Computed values

GGA-PBEsol gives the (11-20) surface of Cd5S3Se2 (space group R3m) (4.2 Å film) a nearest-neighbor distance averaged over all atoms of 2.475 Å, a separation of the film's two opposite outermost atomic planes of 2.739 Å and a smallest interatomic separation of 2.447 Å.

GGA-PBEsol gives Ti3Nb (space group I4/mmm) a formation enthalpy of 0.1 eV per atom.

r²SCAN+SOC predicts that In₂Te₂S(010) (space group No. 8) (6.4 Å film) (remark: doubtful: it includes the strain energy of another functional's geometry) has a γ_surf of 0.3 J/m^2.

GGA-PBE predicts that the (100) surface of CeRuPO (space group P4/nmm) (8.0 Å film) has an electron work function of 3.8 eV.